{"compound": "ordered W₀.₅Mo₀.₅O₃", "space_group": "No. 99", "system": "neutral vacancy on the O sublattice (next to 1 W), 32-atom host supercell", "method": "GGA-PBE", "remark": "doubtful", "total magnetic moment per cell [μB]": 0.424, "maximum local spin moment [μB]": 0.028}
{"compound": "alpha′-Ag3In", "space_group": "Pm-3m", "system": "Pb substituting for Ag, 1 in 24", "method": "r²SCAN", "N(E) within ~0.4 eV of E_F [states/eV per atom]": 0.290}
{"compound": "ordered Sn₀.₅Ge₀.₅N", "space_group": "No. 46", "system": "(010) surface plane, 7.7 Å thick", "method": "GGA-PBE", "ionization potential (IP) [eV]": 4.67}
{"compound": "scandium iron chloride ScFeCl₆", "space_group": "No. 146", "method": "GGA-PBEsol", "magnetic moment [μB/atom]": 0.62}
{"compound": "Ge3Si11", "space_group": "Imm2", "system": "B substituting for Si (site 4 of 11), 4.55% B", "method": "GGA-PBEsol", "a [angstrom]": 3.832, "unit-cell parameter b [angstrom]": 3.836, "lattice parameter c [angstrom]": 37.90, "mean dopant–neighbour distance over the 4 closest atoms [angstrom]": 2.071, "change in cell volume per atom [%]": -3.224}
{"compound": "BSb", "system": "neutral B vacancy in a sheet, 32-atom cell", "method": "GGA-PBEsol", "work function φ [eV]": 4.88}
{"compound": "tantalum vanadium oxide Ta₃VO₁₀", "space_group": "No. 38", "system": "Mo incorporated on the Ta sublattice (site 3 of 3), substituted fraction x = 1/9", "method": "r²SCAN+rVV10", "remark": "doubtful: it includes the strain energy of another functional's geometry", "substitution energy E_sub [eV]": 2.68}
{"compound": "Sb2SeSI2", "space_group": "Pmc21", "method": "r²SCAN+rVV10", "remark": "doubtful: it includes the strain energy of another functional's geometry", "ΔH_mix relative to SbSeI (Pnma) and SbSI (Pnma) [meV per atom]": 4.048}